Simulation summary

harmonic transition-state theory on optB88-vdW//rev-vdW-DF2 run on CCH2OH(a) → CCHOH(a) + H(a) on the Ir(111) facet (remark: the same calculation in rev-vdW-DF2 missed its lab check on barriers) finished: decadic logarithm of the forward rate coefficient in s⁻¹ at 200 °C = 7.1, decadic logarithm of the forward rate coefficient in s⁻¹ at 300 °C = 8.0, decadic logarithm of the forward rate coefficient in s⁻¹ at 400 °C = 8.6, log10 of the reverse rate constant in s⁻¹ at 300 °C, per site at unit coverages = 5.8
harmonic transition-state theory on rev-vdW-DF2 run on the reaction N2H4* + Cl* → NH2NH* + HCl* on Ru(0001) precovered with 6.9 Cl per nm², 1.02 nm² cell (remark: this method missed its lab check on clean surfaces' barriers; the barrier may be too high, as the path starts above the reactants' lowest state) finished: log10 of the forward rate coefficient in s⁻¹ per surface site at 200 °C, for unit coverages of the reactants = 0.6, log10 of the forward rate coefficient in s⁻¹ per surface site at 300 °C, for unit coverages of the reactants = 3.2, log10 of the forward rate coefficient in s⁻¹ per surface site at 400 °C, for unit coverages of the reactants = 5.0
harmonic transition-state theory on optB88-vdW//rev-vdW-DF2 run on the reaction NO* → N* + O* on Mo(110) precovered with 10.7 O per nm², 1.12 nm² cell (remark: the same calculation in rev-vdW-DF2 missed its lab check on clean surfaces' barriers; the layer rearranges into a higher form than its reference, and a lower one may exist; the layer has a lower arrangement that the search missed; the barrier may be too high, as the path starts above the reactants' lowest state; no saddle was found on the path) finished: decadic logarithm of the forward rate coefficient in s⁻¹ at 200 °C = 9.3, decadic logarithm of the forward rate coefficient in s⁻¹ at 300 °C = 10.0, decadic logarithm of the forward rate coefficient in s⁻¹ at 400 °C = 10.6, log10 of the reverse rate constant in s⁻¹ at 300 °C, per site at unit coverages = -17.5
harmonic transition-state theory on r2SCAN+rVV10//rev-vdW-DF2 run on the reaction Rh(C2H4)2(Cp)* → Rh(cyclo[CCHCHCHCH])(C2H4)2* + H* on Rh(111) (remark: the same calculation in rev-vdW-DF2 missed its lab check on barriers; the slab's lower magnetic state isn't used) finished: decadic logarithm of the forward rate coefficient in s⁻¹ at 200 °C = 7.6, decadic logarithm of the forward rate coefficient in s⁻¹ at 300 °C = 8.6, decadic logarithm of the forward rate coefficient in s⁻¹ at 400 °C = 9.3, log10 of the reverse rate constant in s⁻¹ at 300 °C, per site at unit coverages = -9.2, log10 of the reactive sticking probability at 300 °C = 0.0
harmonic transition-state theory on rev-vdW-DF2 run on BH3(a) → BH2(a) + H(a) on the Cu(111) facet (remark: this method missed its lab check on barriers) finished: decadic logarithm of the forward rate coefficient in s⁻¹ at 200 °C = 7.1, decadic logarithm of the forward rate coefficient in s⁻¹ at 300 °C = 8.2, decadic logarithm of the forward rate coefficient in s⁻¹ at 400 °C = 9.0, log10 of the reverse rate constant in s⁻¹ at 300 °C, per site at unit coverages = 11.5, log10 of the reactive sticking probability at 300 °C = 0.0